Simulation summary

At the r2SCAN+rVV10 level, rubidium hafnium chloride (RbHf4Cl5) (P2/c, No. 13) shows a magnetic moment of 0.0 μB/atom.

At the r2SCAN meta-GGA level, Ti8AlSi3 (P422) shows a magnetic moment of 0.0 μB/atom.

At the r2SCAN meta-GGA level, nickel boride (Ni7B3) (P6_3mc, No. 186) shows a magnetic moment of 0.0 μB/atom.

According to r2SCAN meta-GGA, protactinium tantalum carbide (PaTaC2) (R-3m, No. 166) has a magnetic moment of 0.0 μB/atom.